crystal  symmetry  system  method  volume per atom [Å3/atom]
cubic Sn₃Si₅  No. 215  -2.4% uniaxial strain along [111]  PBEsol  25